First-principles data

With r2SCAN meta-GGA, we obtain for Nb2WB2 (niobium tungsten boride) (P4/mbm, tetragonal) a stiffness coefficient c11 of 579 GPa, a stiffness coefficient c12 of 122 GPa, a stiffness coefficient c13 of 166 GPa, a stiffness coefficient c33 of 503 GPa, a stiffness coefficient c44 of 222 GPa and a stiffness coefficient c66 of 186 GPa.